Computed values

* HfSiO4 [#141], Cu_Hf center, charge -2, spin 1/2, about C2v symmetry, nucleus: Si with 4 O at 1.62 to 1.64 Å, 3.51 Å from the atom with the most spin, mean of 2 alike: DD-PBE0 on HSE06 geometries (remark: the isotropic part lacks core polarization) isotropic hyperfine interaction with the ²⁹Si nucleus -8.42 MHz, anisotropic ²⁹Si hyperfine constant b (A∥ = a + 2b) -1.15 MHz
* W(110) with 0.5 ML O in threefold hollows, (2×1), band of the umbrella of CH3 bonded to N (mixed with the antisymmetric deformation of CH3 bonded to N; 2 modes per cell) at the reacting site after the step SiMe3(NMe2) → SiMe3* + NMe2*, 1.1 nm² per periodic cell: PBEsol (remark: not checked against measurements; the product may have lower forms) IIR per cell (E ⊥ surface) 0.2 km/mol
* α-cristobalite SiO2(101) slab with 4.9 single Si–OH groups per square nanometer of surface, reaction O-Ti(C5H5)(NMe2)2* + NH3 → O-Ti(C5H5)(NH2)(NMe2)* + HNMe2 (co-reactant's ligand exchange; following O-H* + TiCp(NMe2)3 → O-Ti(C5H5)(NMe2)2* + HNMe2; the grafted Ti is bonded to one O of the surface), A_cell = 1.63 nm²: transition-state theory on RPBE//r²SCAN+rVV10 (remark: r2SCAN+rVV10 missed its lab check on barriers; a higher saddle may lie on the way) decadic logarithm of the rate of passage over the barrier (s⁻¹ per empty site) starting from gas at 1 Torr and 100 °C -13.9, decadic logarithm of the rate of passage over the barrier (s⁻¹ per empty site) starting from gas at 1 Torr and 200 °C -10.7, decadic logarithm of the rate of passage over the barrier (s⁻¹ per empty site) starting from gas at 1 Torr and 300 °C -8.6, decadic logarithm of the rate of passage over the barrier (s⁻¹ per empty site) starting from gas at 1 Torr and 400 °C -7.1, log10 k for the surface reaction of the adsorbed reactant (k in s⁻¹, 100 °C) -7.2, log10 k for the surface reaction of the adsorbed reactant (k in s⁻¹, 200 °C) -3.3
* RuAl [#221], zirconium diffusing by the vacancy mechanism, at an Al lattice site with a paired Al vacancy, rich limits bounded by the pure elements or by spontaneously forming vacancies, no competing compounds included: optB86b-vdW on r²SCAN geometries (remark: the same calculation in r2SCAN missed its lab check; a structure wasn't relaxed in its final electronic state; an upper bound; the vacancy wasn't relaxed in its final electronic state; diffusion in real samples may be far faster) Ru-rich activation energy for diffusion via equilibrium vacancies 5.40 eV, Al-rich activation energy for diffusion via equilibrium vacancies 6.66 eV
* InAs [#216], (110) biaxial tension, equal in-plane strains, zero out-of-plane normal stress: PBEsol average biaxial true stress at 0.8% equibiaxial strain 0.84 GPa, average biaxial true stress at 2% equibiaxial strain 2.06 GPa, average biaxial true stress at 4% equibiaxial strain 3.95 GPa, average biaxial true stress at 6% equibiaxial strain 5.55 GPa, average biaxial true stress at 8% equibiaxial strain 6.84 GPa, average biaxial true stress at 10% equibiaxial strain 7.88 GPa
* hydroxyl-terminated wurtzite ZnO(0001) with bridging OH at a surface density of 5.6 nm⁻², surface Zn atom (bonded to 4 O; 1.3 Å below the adsorbate-free surface's top heavy atom; one of 3 alike) beside intact adsorbed SiH2I2, surface concentration Γ = 0.92 nm⁻²: r²SCAN ΔSCF on r²SCAN+rVV10 geometries (remark: its lab check passed, but had no case like this; the slab has an unscreened polarization field; the slab's own field lowers the top's lines by roughly 0.2 eV against the substrate's; its calibration, in a metal, may not carry over; at best metastable, as a reacted form is lower; a bond of the surface opens) Zn 2p3/2 core-level binding energy (CLBE, from the surface's pre-adsorption vacuum level, aligned to one measured peak) 1024.65 eV
* hydroxylated monoclinic ZrO2(-111), with 4.5 bridging OH per nm², N atom (in C3H9NOZr; bonded to 2 C and Zr) of the adsorbed product of the step (O)2Zr(NEtMe)2* + H2O → (O)2Zr(NEtMe)(OH)* + HNEtMe (earlier: Zr(NEtMe)4 binds at O-H and loses NEtMe as HNEtMe, then the grafted group loses NEtMe as HNEtMe to another O-H), coverage 0.75 per nm²: PBEsol ΔSCF on r²SCAN+rVV10 geometries (remark: not checked against measurements; the product may have lower forms) N 1s core-level shift with respect to N bound to 2 C and Zr in gaseous Zr(NEtMe)4 -0.42 eV
* interstitial S in the subsurface of Si-terminated NbSi2(10-12), most stable subsurface site within 2.15 Å of the surface, 1.0 S per nm²: rev-vdW-DF2 (remark: a host atom moved far off its site; metastable, as a structure with a displaced host atom lies over 1 eV lower) z(S) − z(top atoms of clean surface) -2.28 angstrom, shortest S–Si distance 2.24 angstrom, shortest S–Nb distance 2.30 angstrom, Bader charge of the sulfur atom -1.35 e
* Ti2N [P42/mnm], P migration by the interstitial mechanism, at rest P takes a site of N and pushes that atom out, in the fastest direction, along [001]: RPBE + harmonic transition-state theory on rescaled r²SCAN geometries and vibrations (remark: not checked against measurements; the lowest interstitial has a host atom off its site, which may take a high barrier to reach; in the undisturbed crystal it would dissolve less, bind to vacancies more strongly and perhaps move faster; one saddle of the network is mostly a move of host atoms, with an assumed prefactor; a lower path may have been missed; reaching this path from the most stable site may cost more) log10 of the diffusion coefficient in m²/s at 100 °C -16.2, log10 of the diffusion coefficient in m²/s at 400 °C -12.5, log10 of the diffusion coefficient in m²/s at 800 °C -10.7, activation energy for diffusion from the Arrhenius slope at 400 °C 0.62 eV, common logarithm of the diffusion frequency factor D₀ in m²/s at 400 °C -7.8
* surface step Al(CH3)2Cl(ads) → Al(CH3)Cl(ads) + CH3(ads) on Al/Ni-terminated NiAl(110) with a preadsorbed Cl coverage of 7.5 nm⁻², slab cell with a surface area of 0.94 nm²: harmonic transition-state theory on RPBE//rev-vdW-DF2 (remark: the layer rearranges into a higher form than its reference, and a lower one may exist; an adsorbed state may be short-lived; only an estimate, as no saddle converged; may be too fast, as any rise to the separated fragments isn't counted; the reactant is unbound in this method, so this means little) base-10 logarithm of the forward reaction rate constant in s⁻¹ at 200 °C 3.3, base-10 logarithm of the forward reaction rate constant in s⁻¹ at 300 °C 4.8, base-10 logarithm of the forward reaction rate constant in s⁻¹ at 400 °C 5.9
* surface-hydroxylated (0001) α-Al2O3 (areal density of bridging OH = 15.3 nm⁻²), In atom (bonded to 3 I, and to 3 O of the surface) of intact adsorbed InI3, surface concentration Γ = 0.73 nm⁻²: r²SCAN ΔSCF on r²SCAN+rVV10 geometries (remark: not checked against measurements) shift in In 3d5/2 core ionisation energy relative to indium attached to 3 I in InI3 gas -3.23 eV, initial-state contribution to the indium 3d5/2 chemical shift from indium with 3 bonded iodine neighbours in InI3 vapour -2.50 eV, final-state contribution to the In 3d5/2 core-level shift relative to In bonded to 3 I in gas-phase InI3 -0.73 eV
* AlSb [F-43m], Zr on Al's site, charge +1, no free-carrier scattering, 1e20 defects/cm³: r²SCAN + T-matrix and Boltzmann transport (remark: this method missed its lab check on dopants that give free carriers; the defect's scattering is probably a little low) κL reduction at room temperature 65 %, 1/κ_defective − 1/κ_pristine at room temperature 29 m K/kW